First-principles data

When P213 CoSi(100) on Cmcm YGe3(010) is calculated with r2SCAN+rVV10, the shortest distance across is 2.34 Å and the contact potential is -0.42 eV.
When the Si0.125Ge0.84375Sn0.03125/ZnS0.1875Se0.8125 interface, strained to GaAs (110) is calculated with HSE06 + spin-orbit coupling (remark: this method failed a lab check: barrier for electrons), the electron barrier from the first layer into the second is -0.028 eV.